Calculated properties

Within r2SCAN meta-GGA, FeZr5Sb3 [P6_3/mcm, No. 193] is found to have a max. atomic moment of 2.42 μB, a magnetic polarization J of 0.00 T, an abs(P(EF)) of 0.00 % and an energy change from FM to the most stable non-FM ordering of -10 meV per magnetic atom.

InCu2BS4 [I-4, No. 82] was studied in HSE06 hybrid DFT, where its theoretical smallest direct gap equals 2.50 eV, its mass density equals 4.47 g cm⁻³ and its energy relative to competing phases equals 23 meV/atom.